First-principles data

Calculations on polar orthorhombic HfO₂ (space group Pca2_1) with 6.25% of the cations replaced by Sr and 6.25% by Mo (zero stress, single Hf₂₈Sr₂Mo₂O₆₄ SQS, single domain, axis 1 ∥ long axis, axis 3 ∥ P (fluorite reference)) with r2SCAN+rVV10 (remark: not checked against measurements) yield an elastic stiffness C11 of 323 GPa, an elastic stiffness C22 of 372 GPa, an elastic stiffness C33 of 364 GPa, an elastic stiffness C23 of 122 GPa, an elastic stiffness C13 of 97 GPa and an elastic stiffness C12 of 123 GPa.
Calculations on O vacancy with added F near the amorphous La₂O₃/amorphous SiO₂ interface (a-SiO₂ side of interface 1, d = 0.3 Å) with TASK (remark: one site in one model; a metastable level in HSE06; the glass itself may hold the carrier; the same calculation in HSE06 missed its lab check) yield an ε(+1/0) − E_VBM, a-La₂O₃ of 4.07 eV.